{"compound": "Si(100)-(2×1), with one H on each dimer atom", "system": "recoil ejection of H from the surface, kick along the outward normal to the H atom, which has 1 H-Si bond to the surface and is outermost, 1.18 nm² cell at 0 K, one trajectory after a recoil of 3.724 eV", "method": "r2SCAN molecular dynamics", "out-of-plane kinetic energy of the hydrogen atom at 2.13 fs [eV]": 2.63, "out-of-plane kinetic energy of the hydrogen atom at 4.9 fs [eV]": 1.23, "out-of-plane kinetic energy of the hydrogen atom at 9.02 fs [eV]": 0.55, "out-of-plane kinetic energy of the hydrogen atom at 14.83 fs [eV]": 0.28}